Simulation summary

At the r²SCAN on r²SCAN+rVV10 geometries level, a Cl atom (in Cl3OW; bonded to W, and to Ni of the surface; one of 2 alike) of reacted WOCl4 (split into Cl3OW (on Ni and Si) and Cl (on Si)) on NiSi(010) (clean surface, Pnma indexing, b = shortest axis) (surface coverage 0.89 nm⁻²) (remark: the thin slab distorts; the surface is metastable, as it has a lower form; other products may be lower) shows a Bader charge of Cl (ground state) of -0.55 e, a Bader charge of Cl (with the core hole, counting its charge) of -0.02 e, an adsorbate's gain of Bader electrons with the core hole (which overstates the charge transfer) of 0.67 and a range of the initial-state Cl 2p3/2 shifts over the like atoms (highest less lowest) of 0.10 eV.
At the ωB97M-V//ωB97X-D3(BJ) level, the process e⁻ + BCl(OH₂) → B(OH₂)⁻ + Cl (DEA, gas phase, product anion as loosely associated fragments) (remark: not checked against measurements) shows a thermochemical threshold energy at 0 K of -0.55 eV.
According to DD-PBE0, interstitial oxygen in amorphous gallium zinc oxide (Ga:Zn = 1:5) (site that at defect charge 0 hosts a peroxo group, with three O–Zn bonds of 2.03, 2.04 and 2.06 Å from one O and two of 1.93 and 2.10 Å from the other) (remark: a learned potential made the glass; not checked against measurements, and a related check on crystals missed; one site in one model) has a transition level below conduction band (0/-2) of 1.38 eV and a transition level above valence band (0/-2) of 2.27 eV.
At the transition-state theory on optB88-vdW//r²SCAN+rVV10 level, MoF6 adsorbed on a full inhibitor layer of 3-hexyne (bound by hexyne → C6H9* + ½ H2; 3.4 per nm²), less one molecule per cell, on clean tungsten (110) surface (1.48 nm² periodic slab model) (remark: not checked against measurements; with estimated vibrations) shows a Arrhenius activation energy of molecular desorption (400 °C) of 2.84 eV, a log10 of the rate constant of molecular desorption in s⁻¹ (250 °C) of -10.8, a log10 of the rate constant of molecular desorption in s⁻¹ (400 °C) of -4.7 and a log10 of the rate constant of molecular desorption in s⁻¹ (550 °C) of -0.8.
At the LAK ΔSCF on r²SCAN geometries level, an O atom (of a hydroxyl; neighbours Ga at 1.95 Å (which has 5 O), Zn at 2.03 Å (5 O), In at 2.26 Å (5 O); H at 1.009 Å; 1.01 Å from the defect) at an O vacancy holding two H (charge +2; as one H on metal and a hydroxyl; the missing O was bonded to 2 In, 1 Ga and 1 Zn; nearest metals Ga at 2.0 Å, In at 2.2 Å, Zn at 2.5 Å, In at 2.5 Å and Zn at 3.2 Å) in InGaZnO₄ with an amorphous structure (remark: a learned potential made the glass; without the cell's charged background, about 0.2 eV higher per unit of positive charge) shows a core-level O 1s binding-energy shift (relative to its element's mean in the defect-free film) of 1.46 eV.
According to r²SCAN+rVV10, the etch step (*O)3Si(CH3) + HF(g) → (*O)2SiF(CH3) + *OH (HF breaking the Si-O back bond) on a-SiO₂ with a surface Si-CH₃ concentration of 4.1 × 10¹⁴ cm⁻² (four-coordinate Si site, Si-O = 1.61/1.64/1.66 Å and Si-C = 1.84 Å in the initial state, 1.66 Å bond dissociates, 1.45 nm² periodic cell) (remark: may include the release of crowding strain; one patch of a glass that a learned potential made; one site of one small amorphous model) has a length of the new Si-F bond in the product of 1.59 Å and a length of the new O-H bond in the product of 0.97 Å.
At the r²SCAN+rVV10 level, a vacuum-separated Hf₀.₅Zr₀.₅O₂ (001) slab containing 3 cation planes and constructed from the non-centrosymmetric orthorhombic structure (space group Pca2_1) (P ∥ c, alt. Hf/Zr planes, F⁻ ads. on (+) face, O swapped for F on (−) face, 1 each per 26 Å²) (remark: not checked against measurements) shows a change from the bulk in the spacing between cation layers 1 and 2 (counted from the polarization's positive face) of -4.8 % and a change from the bulk in the spacing between cation layers 2 and 3 (counted from the polarization's positive face) of -2.0 %.
According to RPBE//rev-vdW-DF2, an adlayer of chd on Al-terminated RuAl(100) (1.07 nm² cell, chd: 1,3-cyclohexadiene) (remark: not checked against measurements) has a mean adsorption energy per adsorbate (negative if bound) (0.9 per nm²) of -0.72 eV, a mean adsorption energy per adsorbate (negative if bound) (1.9 per nm²) of -0.62 eV and a mean adsorption energy per adsorbate (negative if bound) (2.8 per nm²) of -0.46 eV.
At the r²SCAN+rVV10 with HSE06 band edges level, Gd on W's site in 2H-WS2 [P63/mmc] (remark: this method missed its lab check) shows a highest stable charge of 0.00 e.
At the ωB97M-V//ωB97X-D3(BJ) level, the gas-phase dissociative ionization e⁻ + Ni(C2Me2)(CO)3 → Ni(CO)3 + MeC≡CMe⁺ + 2 e⁻ (C2Me2: 2-butyne) (remark: not checked against measurements; the double hybrid and the other functionals disagree) shows a thermochemical threshold energy at 0 K of 9.75 eV.
At the HSE06 level, interstitial H near the interfaces of Hf₀.₅Zr₀.₅O₂ on an interfacial SiO₂ layer on Si(001) (1.0 Å into the Si from interface 1, the upper (001) face of Si against SiO₂, bonded to 2 Si at charge +1, bonded to 1 Si at charge -1) (remark: one site in one model; a metastable level; a lower state of another sort isn't counted; not converged with the cell's size; its depth differs with its charge; this method missed its lab check; includes rebonding) shows a mass-weighted displacement ΔQ between the charge states (0/-1) of 16.6 amu^½ Å.
According to r²SCAN+rVV10, zinc blende Al0.67Sc0.33N with Ga on 25% of the cation sites (stress-free, one quasi-random Al20Sc16Ga12N48 cell) has a mean Bader charge of Al of 2.48 e, a mean Bader charge of Sc of 1.87 e, a mean Bader charge of Ga of 1.61 e and a mean Bader charge of N of -2.06 e.